{"compound": "Hf2ZrVN4", "space_group": "P-6m2", "system": "cell parameters taken from Hf2ZrTiN4", "method": "DFT (PBEsol)", "density of states within about 0.2 eV of the Fermi level [states/eV per atom]": 0.585}
{"compound": "KPdS6Br", "space_group": "P312", "method": "DFT (PBEsol)", "density of states within about 0.2 eV of the Fermi level [states/eV per atom]": 0.730}